First-principles data

1. In4Sn4BiSb3 in P-43m, cubic: DFT (PBEsol) (remark: doubtful: the cell and its end members may not have kept one structure) energy relative to the composition-weighted average of InSnBi and InSnSb in their F-43m forms -1.055 meV/atom